Simulation summary

Task: estimate the r2SCAN result for an O atom (bonded to 2 In, 1 Ga and 1 Zn; to 1 In, 1 Ga and 1 Zn without the defect; 2.70 Å from the defect) at interstitial H (charge -1; as H on metal; nearest metals In at 1.8 Å, In at 1.9 Å, In at 2.6 Å, Zn at 3.2 Å and In at 3.6 Å) in InGaZnO4 quenched into the amorphous state at 270 K ps⁻¹ (remark: such values missed their lab check; a learned potential made the glass; usually not the lowest form at this charge; the sign means little, as η is near 1).
Answer: ¹⁷O quadrupolar coupling constant C_Q 1.80 MHz and η (EFG) 0.97

Q: What does r2SCAN+rVV10 give for an adsorbed Mo 3-mer on O-modified W(110) (2×1 adlayer, θ = 1/2, threefold-coordinated sites) (lowest-energy configuration found, surface reaction allowed) (remark: this method missed its lab check; it reacts with the surface, and a lower structure may well be missing)?
A: The cluster binding energy per atom vs. separated adatoms on the surface (positive = bound) is 1.49 eV, the E/atom above the bulk metal is 0.87 eV and the binding energy per atom relative to free atoms (positive = bound) is 5.12 eV.

Q: What does r2SCAN give for the N(O) defect in baddeleyite-type hafnium(IV) oxide (O site, CN = 3 (Hf), d_avg = 2.08 Å, M = 1 μB (q = +2), 0 μB (q = +1), metastable at q = +2) (remark: one charge is never the lowest (negative U); this method missed its lab check)?
A: The (+2/+1) level relative to the valence band maximum is 0.87 eV and the (+2/+1) level's depth below the conduction band minimum is 3.72 eV.

Task: estimate the RPBE result for an atom of titanium in place of silicon at the coincidence boundary between Si-terminated (111) CoSi2 and Ta-terminated (0001) TaN of the WC structure type (areal solute density 1/0.86 nm⁻², commensurate 7:12 surface cells, θ = 10.9°, ε(TaN) = -2.2%, -2.2%) (remark: the same calculation in r2SCAN missed its lab check; an idealized interface, with no sites tried inside the TaN; the conductor would break within itself first).
Answer: Rice-Wang change in work of separation per solute atom, solute on the TaN fracture surface (negative if embrittling) 2.64 eV

Task: estimate the TASK result for an As dangling bond (backed by one As, one Ga and one In) with O in place of the As near the interface of Al2O3 on As-terminated In0.5Ga0.5As(001) (0.9 Å beneath the top (001) surface of In0.5Ga0.5As, As-terminated, in contact with Al2O3, interface 1) (remark: one site in one model; one charge is only metastable; the same calculation in HSE06 missed its lab check).
Answer: trap energy E_T − E_V for the +1/0 transition, with respect to the In0.5Ga0.5As valence band -0.26 eV

Task: estimate the rev-vdW-DF2 result for cyclo-C(CHCH2)CHCHCHCHCH adsorbed on Ru(0001) (remark: this method missed its lab check on binding energies).
Answer: ΔG_ads (harmonic approximation, 200 °C, 10 Pa) -2.31 eV, ΔG_ads (harmonic approximation, 300 °C, 10 Pa) -2.00 eV and ΔG_ads (harmonic approximation, 400 °C, 10 Pa) -1.68 eV

Task: estimate the r2SCAN result for an O atom (bonded to 1 In, 1 Ga and 1 Zn; 1.55 Å from the defect) at interstitial H (charge +1; as a hydroxyl; nearest metals Ga at 2.3 Å, Zn at 2.5 Å, In at 2.7 Å, Ga at 2.7 Å and Zn at 2.8 Å) in amorphous 2:1:1 indium-gallium-zinc oxide (remark: not checked against measurements; a learned potential made the glass; without the cell's charged background, about 0.2 eV higher per unit of positive charge; with the core hole its sign may differ).
Answer: O 1s binding energy shift in the initial-state approximation, relative to the O mean in the pristine film 0.52 eV and ΔE_B(O 1s, initial state) with respect to the same site in the defect-free cell 0.49 eV

Task: estimate the ωB97X-D3(BJ) result for gaseous GeBrI⁻ (doublet, anion of: bromoiodogermylene).
Answer: harmonic wavenumber of normal mode 1 of 3 in order of increasing frequency 71 cm-1, harmonic wavenumber of normal mode 2 of 3 in order of increasing frequency 196 cm-1 and harmonic wavenumber of normal mode 3 of 3 in order of increasing frequency 234 cm-1